DFT results

1. hexagonal TaB2(10-12)/tetragonal ZnF2(100): r2SCAN+rVV10 with HSE06 band edges (remark: this method failed a lab check: a barrier's change between two metals on one substrate) electron barrier height 0.96 eV, hole barrier height 5.19 eV
2. orthorhombic TiSi(001)/zinc-blende BeTe(110): r2SCAN+rVV10 with HSE06 band edges (remark: this method failed a lab check: a barrier's change between two metals on one substrate) electron barrier height 1.34 eV, hole barrier height 1.04 eV